Simulation summary

Formula; Symmetry; System; Functional; Remark; Result; experimental value
rhombohedral ordered Sn₀.₁Si₀.₄Ge₀.₅; R3m, rhombohedral; -; r2SCAN+rVV10; doubtful: it includes the strain energy of another functional's geometry; ΔE_f 0.06 eV per atom; -
trigonal AgScMnCl₆; P312, trigonal; on the lattice of KScMnCl6; DFT-PBEsol; -; magnetization M 0.56 μ_B/atom; -
rhombohedral ordered AlP₀.₈Sb₀.₂; R3m, rhombohedral; -0.5% biaxial strain in the (0001) plane; PET-OMAD-S (machine-learned potential); -; "average lattice thermal conductivity at room temperature 24.63 W m-1 K-1; κ_L (⊥ c, 300 K) 31.45 W m-1 K-1; κ_l,avg (300 K, no isotope scattering) 24.78 W m-1 K-1"; -
cubic Cs₂LiSb; F4̄3m, cubic; -; DFT-PBEsol; -; reciprocal of the direction-averaged inverse hole effective mass 0.698 mₑ; -
orthorhombic MgCdZn₄O₆; Pmm2, orthorhombic; -; DFT-HSE06; -; theoretical direct band gap 2.168 eV; -
Zn5S3Te2; Imm2; -; revTPSS; doubtful: it includes the strain energy of another functional's geometry; ΔE_f -0.54 eV per atom; -
ScNi2Ga2; I4/mmm; -; DFT (LDA); doubtful: it includes the strain energy of another functional's geometry; ΔE_f -0.53 eV per atom; -
rhombohedral Mg₂Hg₂ZnS₅; R3m, rhombohedral; -; DFT-r2SCAN; without LO-TO splitting; top zone-centre optical mode 395 cm⁻¹; -
tetragonal CsRbTe; P4/nmm, tetragonal; -; PET-MAD-S 1.6 (machine-learned potential); -; "G_Hill 6.23 GPa; isotropic Young's modulus in the Voigt–Reuss–Hill (VRH) scheme 15.85 GPa; stiffness matrix element C11 19.58 GPa; stiffness matrix element C12 8.07 GPa; stiffness matrix element C13 6.93 GPa; stiffness matrix element C33 21.50 GPa"; -
Cd3SbBr2Cl; Pm; -; DFT-HSE06; -; "calculated density 3.998 g cm⁻³; mean nearest-neighbour distance 2.652 Å; a 7.510 Å; b lattice parameter 4.713 Å; lattice angle β of the conventional cell 92.88 °; average distance d_avg from Br to the 2 nearest atoms 2.813 Å"; -
orthorhombic ZrNbN₂; Pmma, orthorhombic; -; DFT-PBEsol; -; Debye temperature from elastic constants 675.4 K; -
VCu3; Fm-3m; -; DFT-PBEsol; -; ΔE_f 0.15 eV per atom; -
tetragonal Ga₂Te₃; I4₁md, tetragonal; -; DFT-r2SCAN; -; ΔE_f -0.39 eV per atom; Ga2Te3 (α, F-43m): formation enthalpy -239 kJ/mol
triclinic Na₃LiH₄Se₄; P1, triclinic; -; DD-PBE0; -; theoretical direct band gap 5.058 eV; -
hexagonal Lu₄SnC₂As; P6̄m2, hexagonal; -; DFT-r2SCAN; -; compression modulus 96 GPa; -
stannite Cu₂HgSiTe₄; -; -; OFR2; -; atomic volume 27.4 Å³ per atom; -
MgPb3SnS5; R3m; -2.4% uniaxial strain along [0001]; DFT-r2SCAN; -; average transverse strain 0.836 %; -
monoclinic Mg₂Zn₃HgO₆; C2, monoclinic; -; sX-LDA; -; theoretical band gap 1.90 eV; -
rhombohedral Ca₂AuN; R3̄m, rhombohedral; -; PET-OMat-S (machine-learned potential); -; frequency of the lowest Γ-point optical mode (negative values denote imaginary frequencies) 71.29 cm⁻¹; -
Nb3AlC2N2; P3m1; -; DFT-HSE06; -; electronic DOS in a window of about ±0.2 eV centered on the Fermi energy 0.358 states/eV per atom; -
cubic Ti₂WRu; Fm3̄m, cubic; -; DFT-r2SCAN; -; "calculated density 10.49 g cm⁻³; mean nearest-neighbour distance 2.695 Å; a 6.224 Å; average nearest-neighbor distance at the 8-coordinate Ru site 2.695 Å"; -
orthorhombic B₂S₃; Cmc2₁, orthorhombic; -; DFT-r2SCAN; -; "a 9.583 Å; b lattice parameter 5.671 Å; lattice constant c 5.288 Å; calculated density 2.723 g cm⁻³; mean nearest-neighbour distance 1.897 Å; minimum first-shell coordination distance d_min of B 1.868 Å"; B2S3 (monoclinic, P21/c): density 1.95 g/cm³ (directly measured density)
CuRh2Zn; I-4m2; -; LAK; -; theoretical band gap 0.00 eV; -
monoclinic W₂SeSTe₂; Pm, monoclinic; -; optB88-vdW; -; theoretical band gap 0.39 eV; -
orthorhombic Sr₂CuZn; Amm2, orthorhombic; on the lattice of Sr2IrZn; DFT-PBEsol; -; room-temperature resistivity 20.1 μΩ-cm; -
monoclinic Hf₂AlSi₂; C2/m, monoclinic; -; PET-OMAD-S (machine-learned potential); -; atomic volume 16.4 Å³ per atom; -
rhombohedral LiRuP₂O₆; R3, rhombohedral; -; DFT-HSE06; doubtful: it relaxed to a cell whose proportions differ from the given one's by over 8%; atomic volume 20.2 Å³ per atom; -
rhombohedral MgSc₂SnO₆; R3, rhombohedral; -; rigid-ion Morse (force field); -; "stiffness matrix element C44 88.85 GPa; Poisson's ratio (Voigt–Reuss–Hill average) 0.289; longitudinal wave velocity of the polycrystalline aggregate 7.919 km s⁻¹; transverse acoustic velocity v_T in polycrystalline form 4.310 km s⁻¹; Debye temperature from elastic constants 632.5 K"; -
monoclinic Cs₃LaIn₂S₆; Cm, monoclinic; -; PET-OMat-S (machine-learned potential); -; frequency of the lowest Γ-point optical mode (negative values denote imaginary frequencies) 49.30 cm⁻¹; -
anti-CdI2-type Ti₂O; -; -2% uniaxial strain along [1-100]; DFT-PBEsol; -; atomic volume 11.8 Å³ per atom; -
NiAs-type PtSn; P6₃/mmc, hexagonal; +1.6% biaxial strain in the (11-20) plane, other dimensions held; PET-OMAD-S (machine-learned potential); without LO-TO splitting; top zone-centre optical mode 167 cm⁻¹; -
V₂AlC MAX phase; -; -1% biaxial strain in the (11-20) plane; DFT (LDA); -; atomic volume 11.3 Å³ per atom; -